First-principles data

crystal	space group	case	functional	remark	result	measured
trigonal NbSiC₂	P3m1	-	rev-vdW-DF2	doubtful: the average over energy may be far from the value at the Fermi level itself, and can even change the other way	near-Fermi-level density of states (DOS, window half-width ≈ 0.2 eV) 0.406 states/eV per atom	-
α-magnesium	-	-	DFT-PBEsol	-	near-Fermi-level density of states (DOS, window half-width ≈ 0.2 eV) 0.428 states/eV per atom; directionally averaged bare plasma frequency 7.753 eV; unscreened plasma energy in the basal plane 7.577 eV; Drude ħω_p (c-axis component) 8.094 eV; direction-averaged resistivity scaling figure of merit (ρ0λ) 9.432 10⁻¹⁶ Ω m²; bulk resistivity × MFP, basal plane 9.698 10⁻¹⁶ Ω m²	-
ReSi	P213	-	WC	-	near-Fermi-level density of states (DOS, window half-width ≈ 0.2 eV) 0.647 states/eV per atom	-
Ta3Ag	Pm-3m	-	PBE+SOC	-	near-Fermi-level density of states (DOS, window half-width ≈ 0.2 eV) 1.210 states/eV per atom; average electron speed at the Fermi level 3.475 10⁵ m/s	-
hexagonal NbGa₂	P6/mmm	-	DFT-PBEsol	-	near-Fermi-level density of states (DOS, window half-width ≈ 0.2 eV) 0.518 states/eV per atom; average electron speed at the Fermi level 4.583 10⁵ m/s; modulus of rigidity (Hill average) 39.05 GPa; isotropic Young's modulus in the Voigt–Reuss–Hill (VRH) scheme 107.4 GPa; C11 167.9 GPa; C12 148.7 GPa	-
tetragonal Ti₃CN₂	I4/mmm	using the Zr₃CN₂ cell parameters	DFT-r2SCAN	-	near-Fermi-level density of states (DOS, window half-width ≈ 0.2 eV) 0.458 states/eV per atom; directionally averaged bare plasma frequency 4.624 eV; unscreened plasma energy in the basal plane 5.398 eV; Drude ħω_p (c-axis component) 2.424 eV; direction-averaged resistivity scaling figure of merit (ρ0λ) 11.21 10⁻¹⁶ Ω m²; bulk resistivity × MFP, basal plane 8.517 10⁻¹⁶ Ω m²	-
hexagonal TaReMoP₃	P6̄	-	DFT-r2SCAN	-	near-Fermi-level density of states (DOS, window half-width ≈ 0.2 eV) 0.333 states/eV per atom	-
tetragonal MoZrTiN₃	I4mm	-	RPBE	-	near-Fermi-level density of states (DOS, window half-width ≈ 0.2 eV) 0.493 states/eV per atom	-
PtCoO2	R-3m	+4.5% biaxial strain in the (0001) plane	DFT-PBEsol	doubtful	near-Fermi-level density of states (DOS, window half-width ≈ 0.2 eV) 0.126 states/eV per atom; Drude ħω_p (c-axis component) 0.041 eV; direction-averaged resistivity scaling figure of merit (ρ0λ) 22.92 10⁻¹⁶ Ω m²; c-axis resistivity–mean free path product 266500 10⁻¹⁶ Ω m²	-
hexagonal TiTaCo₆	P6̄m2	-	DFT-PBE	-	near-Fermi-level density of states (DOS, window half-width ≈ 0.2 eV) 1.130 states/eV per atom	-
trigonal RhIrAgCu	P3m1	-	revPBE	-	near-Fermi-level density of states (DOS, window half-width ≈ 0.2 eV) 0.987 states/eV per atom; average electron speed at the Fermi level 3.626 10⁵ m/s	-
rock-salt hafnium nitride	-	-	PBE+SOC	-	near-Fermi-level density of states (DOS, window half-width ≈ 0.2 eV) 0.306 states/eV per atom; average electron speed at the Fermi level 10.62 10⁵ m/s	-
tetragonal CaPd₂As₂	I4/mmm	-	TPSS	-	near-Fermi-level density of states (DOS, window half-width ≈ 0.2 eV) 0.374 states/eV per atom	-
tetragonal ordered Hf₀.₅Ti₀.₅C	P4/mmm	-	DFT-r2SCAN	-	near-Fermi-level density of states (DOS, window half-width ≈ 0.2 eV) 0.128 states/eV per atom; modulus of rigidity (Hill average) 190.4 GPa; isotropic Young's modulus in the Voigt–Reuss–Hill (VRH) scheme 454.5 GPa; C11 500.0 GPa; C12 129.4 GPa; C13 111.1 GPa	-
A15 V3Ir	Pm-3n	-	LAK	-	near-Fermi-level density of states (DOS, window half-width ≈ 0.2 eV) 0.446 states/eV per atom	-
tetragonal Sc₂AlC₂	I4/mmm	-	DFT-PBEsol	-	near-Fermi-level density of states (DOS, window half-width ≈ 0.2 eV) 0.509 states/eV per atom; modulus of rigidity (Hill average) 96.19 GPa; isotropic Young's modulus in the Voigt–Reuss–Hill (VRH) scheme 234.0 GPa; C11 246.1 GPa; C12 82.01 GPa; C13 63.63 GPa	-
rhombohedral antimony	R3̄m	-1% axial strain in the [11̄00] direction	DFT-r2SCAN	doubtful	near-Fermi-level density of states (DOS, window half-width ≈ 0.2 eV) 0.086 states/eV per atom	-
tetragonal TiTaCN	P4/mmm	-	DFT-PBEsol	-	near-Fermi-level density of states (DOS, window half-width ≈ 0.2 eV) 0.337 states/eV per atom; average electron speed at the Fermi level 8.061 10⁵ m/s; modulus of rigidity (Hill average) 210.7 GPa; isotropic Young's modulus in the Voigt–Reuss–Hill (VRH) scheme 518.7 GPa; C11 576.4 GPa; C12 277.3 GPa	-
TiAgAl2	P3m1	-	DFT-PBEsol	-	near-Fermi-level density of states (DOS, window half-width ≈ 0.2 eV) 0.914 states/eV per atom; average electron speed at the Fermi level 2.382 10⁵ m/s; directionally averaged bare plasma frequency 3.728 eV; unscreened plasma energy in the basal plane 3.874 eV; Drude ħω_p (c-axis component) 3.417 eV; direction-averaged resistivity scaling figure of merit (ρ0λ) 11.34 10⁻¹⁶ Ω m²	-
hexagonal ordered MoAs₀.₅P₀.₅	P6̄m2	-	DFT-PBE	-	near-Fermi-level density of states (DOS, window half-width ≈ 0.2 eV) 0.428 states/eV per atom; average electron speed at the Fermi level 5.742 10⁵ m/s	-
rhombohedral TaSiGe₂	R3̄m	-	DFT-r2SCAN	-	near-Fermi-level density of states (DOS, window half-width ≈ 0.2 eV) 0.382 states/eV per atom; average electron speed at the Fermi level 6.393 10⁵ m/s; directionally averaged bare plasma frequency 5.852 eV; unscreened plasma energy in the basal plane 5.867 eV; Drude ħω_p (c-axis component) 5.822 eV; direction-averaged resistivity scaling figure of merit (ρ0λ) 12.54 10⁻¹⁶ Ω m²	-
cubic Li₂PdSb	F4̄3m	-	DFT-PBEsol	-	near-Fermi-level density of states (DOS, window half-width ≈ 0.2 eV) 0.311 states/eV per atom; average electron speed at the Fermi level 8.103 10⁵ m/s; modulus of rigidity (Hill average) 31.78 GPa; isotropic Young's modulus in the Voigt–Reuss–Hill (VRH) scheme 83.72 GPa; C11 92.07 GPa; C12 68.36 GPa	-
Sc2PC2	I4/mmm	-	DFT-PBE	-	near-Fermi-level density of states (DOS, window half-width ≈ 0.2 eV) 0.295 states/eV per atom	-
BAlSb2	R3m	-	DFT (LDA)	-	near-Fermi-level density of states (DOS, window half-width ≈ 0.2 eV) 0.068 states/eV per atom	-
HfNbCN	P3m1	-	DFT-r2SCAN	-	near-Fermi-level density of states (DOS, window half-width ≈ 0.2 eV) 0.149 states/eV per atom; directionally averaged bare plasma frequency 3.121 eV; unscreened plasma energy in the basal plane 2.648 eV; Drude ħω_p (c-axis component) 3.898 eV; direction-averaged resistivity scaling figure of merit (ρ0λ) 30.23 10⁻¹⁶ Ω m²; bulk resistivity × MFP, basal plane 42.56 10⁻¹⁶ Ω m²	-
trigonal Hf₂NbC₂N	P3m1	using the Hf₂ZrC₂N cell parameters	DFT (LDA)	-	near-Fermi-level density of states (DOS, window half-width ≈ 0.2 eV) 0.279 states/eV per atom	-
Ta2NbN3	P-62m	-	LDA (VWN)	-	near-Fermi-level density of states (DOS, window half-width ≈ 0.2 eV) 0.128 states/eV per atom	-
Ga	Cmce	+1% uniaxial strain along [100], other dimensions held	DFT-PBE	-	near-Fermi-level density of states (DOS, window half-width ≈ 0.2 eV) 0.225 states/eV per atom; average electron speed at the Fermi level 7.820 10⁵ m/s; stress along the uniaxial loading direction (positive for tension) 0.910 GPa	-
B2 TiRe	-	-	DFT-r2SCAN	-	near-Fermi-level density of states (DOS, window half-width ≈ 0.2 eV) 0.774 states/eV per atom; average electron speed at the Fermi level 6.050 10⁵ m/s	-
Pt	Fm-3m	-	BLYP	-	near-Fermi-level density of states (DOS, window half-width ≈ 0.2 eV) 2.049 states/eV per atom; average electron speed at the Fermi level 3.762 10⁵ m/s; modulus of rigidity (Hill average) 31.75 GPa; isotropic Young's modulus in the Voigt–Reuss–Hill (VRH) scheme 90.43 GPa; C11 236.4 GPa; C12 180.3 GPa	shear modulus = 61 GPa (fcc), Young's modulus = 170 GPa (fcc), C11 = 347 GPa (cubic, single crystal, 298 K), C12 = 250.7 GPa (fcc, 298 K)
face-centered cubic lanthanum	-	-	WC	-	near-Fermi-level density of states (DOS, window half-width ≈ 0.2 eV) 1.878 states/eV per atom; average electron speed at the Fermi level 4.318 10⁵ m/s	-
hexagonal ScAuGe	P6₃mc	-	DFT-PBE	doubtful	near-Fermi-level density of states (DOS, window half-width ≈ 0.2 eV) 0.175 states/eV per atom	-